First-principles data

RPBE on r²SCAN+rVV10 geometries run on one Ag atom on unsupported 1H-MoS2 monolayer at 2% biaxial tensile strain with a closest pair of S vacancies split between the two faces (remark: the same calculation in r2SCAN+rVV10 missed its lab check) finished: ΔE_min (ref. adatom on pristine sheet) = -1.49 eV